Formula	Symmetry	System	Functional	Remark	E_f [eV]
monoclinic zirconium titanium oxide ZrTi3O8	Pm	neutral oxygen vacancy (V_O) (site 8 of 8), 24-atom cell, μ_i = μ_i(pure element)	MACE-MPA-0+D3(BJ) (machine-learned potential)	-	5.29
trigonal Al4Se3S	P3m1	neutral aluminum self-interstitial (Al_i), 32-atom cell, μ_i = μ_i(pure element)	PBE+D3	doubtful: it includes the strain energy of another functional's geometry	2.10
15R-SiC	R3m	neutral Si-on-C antisite (site 3 of 5), 40-atom cell, Si-rich	revPBE+D3(BJ)	doubtful: it includes the strain energy of another functional's geometry	4.05
tetragonal hafnium titanium nitride HfTi2N3	I4/mmm	neutral nitrogen vacancy (V_N) (next to 1 Hf and 5 Ti), 30-atom cell, μ_i = μ_i(pure element)	r2SCAN	doubtful: it includes the strain energy of another functional's geometry	3.50
triclinic Sb2SeTe2	P1	neutral antimony vacancy (V_Sb) (site 6 of 6), 30-atom cell, μ_i = μ_i(pure element)	PET-MAD-S 1.6+D3(BJ) (machine-learned potential)	-	1.27
monoclinic BiSb3SeTe5	Cm	neutral tellurium vacancy (V_Te) (site 3 of 5), 30-atom cell, μ_i = μ_i(pure element)	LDA	doubtful: it includes the strain energy of another functional's geometry	1.56
cubic Ta-Ru compound TaRu3	Pm-3m	neutral ruthenium vacancy (V_Ru), 32-atom supercell, Ta-rich conditions	rSCAN	doubtful: it includes the strain energy of another functional's geometry	2.22
rhombohedral scandium titanium hydride ScTiH4	R-3m	neutral titanium vacancy (V_Ti), 24-atom cell, μ_i = μ_i(pure element)	MACE-MPA-0 (machine-learned potential)	-	2.57
trigonal AuSb2GaTe5	P3m1	neutral tellurium vacancy (V_Te) (site 4 of 5), 36-atom cell, μ_i = μ_i(pure element)	PBE	doubtful: it includes the strain energy of another functional's geometry	1.17
trigonal Sn2GeSi	P3m1	neutral germanium vacancy (V_Ge) (next to 4 Si), 32-atom cell, μ_i = μ_i(pure element)	PBEsol+D3(BJ)	doubtful: it includes the strain energy of another functional's geometry	1.63
trigonal Zn5MgSe3Te3	P3m1	neutral magnesium-on-tellurium antisite defect (Mg_Te) (next to 3 Mg and 1 Zn), 36-atom cell, μ_i = μ_i(pure element)	r2SCAN	doubtful: it includes the strain energy of another functional's geometry	4.35
WMoSe4	P-6m2	neutral Se-on-W antisite, 24-atom cell, from the pure elements	PBE	doubtful: it includes the strain energy of another functional's geometry	5.12
trigonal MoTaSSe3	P3m1	neutral selenium vacancy (V_Se) (site 2 of 3), 24-atom cell, μ_i = μ_i(pure element)	PET-OMAD-S (machine-learned potential)	doubtful: it includes the strain energy of another functional's geometry	2.70
monoclinic ZnCdP2S6	C2	neutral phosphorus vacancy (V_P), 30-atom cell, μ_i = μ_i(pure element)	MACE-MPA-0+D3(BJ) (machine-learned potential)	-	2.04
rhombohedral platinum telluride PtTe	R-3m	neutral platinum vacancy (V_Pt), 28-atom supercell, Pt-rich conditions	MACE-MPA-0 (machine-learned potential)	doubtful: it includes the strain energy of another functional's geometry	1.81
PbSnSSe	R3m	neutral Se vacancy, 28-atom cell, from the pure elements	r2SCAN	doubtful: it includes the strain energy of another functional's geometry	2.36
RbLaAu4O8	I-4	neutral O vacancy (site 2 of 2), 28-atom cell, from the pure elements	PBEsol	doubtful	1.93
tetragonal GeSc2Te4	I-4m2	neutral scandium vacancy (V_Sc) (site 1 of 2), 35-atom cell, μ_i = μ_i(pure element)	PBE	-	3.53
orthorhombic lithium nickel oxide Li2NiO2	Immm	neutral oxygen vacancy (V_O), 45-atom cell, μ_i = μ_i(pure element)	SCAN	doubtful: it includes the strain energy of another functional's geometry	4.75
orthorhombic magnesium zinc oxide Mg3ZnO4	Pmmm	neutral magnesium vacancy (V_Mg) (site 1 of 2), 32-atom cell, μ_i = μ_i(pure element)	PBEsol	-	7.93
beta-Si3N4	-	neutral nitrogen vacancy (V_N) (site 1 of 2), 28-atom supercell, Si-rich conditions	optB88-vdW	doubtful: it includes the strain energy of another functional's geometry	3.72
tetragonal indium gallium antimonide In4GaSb5	I-4	neutral indium vacancy (V_In), 30-atom cell, μ_i = μ_i(pure element)	PET-OMat-S (machine-learned potential)	-	2.09
AlNbO4	I-4m2	neutral Al-on-Nb antisite, 30-atom cell, from the pure elements	AM05	doubtful: it includes the strain energy of another functional's geometry	3.61
tetragonal barium titanium niobium oxide Ba2TiNbO6	P4/mmm	neutral titanium-on-barium antisite defect (Ti_Ba), 30-atom cell, μ_i = μ_i(pure element)	MACE-MPA-0 (machine-learned potential)	-	3.19
trigonal cadmium zinc oxide CdZnO2	P3m1	neutral cadmium vacancy (V_Cd) (site 2 of 3), 36-atom cell, μ_i = μ_i(pure element)	PET-OMat-S (machine-learned potential)	-	4.36
Ga5AlAs6	R3	neutral As-on-Ga antisite (site 3 of 3), 48-atom cell, from the pure elements	PBE	-	1.85
Mo4S4SeTe3	P3m1	neutral Te vacancy (site 1 of 3), 36-atom cell, from the pure elements	PBE+D3(BJ)	-	2.08
trigonal GaAl2P2As	P3m1	neutral gallium vacancy (V_Ga), 24-atom cell, μ_i = μ_i(pure element)	PBE	doubtful	3.31
trigonal gallium aluminum phosphide Ga2AlP3	P3m1	neutral phosphorus vacancy (V_P) (site 4 of 6), 36-atom cell, μ_i = μ_i(pure element)	PBE	-	3.31
In2GaAs2Sb	Cm	neutral Sb-on-As antisite, 30-atom cell, from the pure elements	PBE	doubtful	0.39
monoclinic sodium iron oxide NaFeO2	C2/m	neutral iron vacancy (V_Fe), 32-atom cell, μ_i = μ_i(pure element)	PBEsol	doubtful	1.79
B20 CoSi	-	neutral silicon vacancy (V_Si), 32-atom supercell, Co-rich conditions	PBE	-	1.38